Simulation summary

Formula	Symmetry	System	Theory	Remark	Result
H-terminated AlN(0001)	-	reaction CH3(g) + H* → CH4(g) (abstraction by a radical) at a surface Al atom, 3/4 ML H, 1.00 nm² supercell	HSE06-D3(BJ)//r²SCAN+rVV10	not checked against measurements	reactant adsorption energy (negative if bound) -1.09 eV; reaction energy from separated reactants to separated products -1.01 eV; reaction energy ΔE, separated reactants → adsorbed products (before desorption) -1.64 eV; desorption energy of the gaseous product 0.63 eV
L11 PtCu	R-3m, no. 166	-	PBEsol	not checked against measurements	A_FS (sum of spin-up and spin-down) 37.4 Å⁻²; Fermi velocity averaged over the Fermi surface 8.27 ×10⁵ m/s; electronic density of states at the Fermi energy, N(E_F) 0.389 states/(eV atom)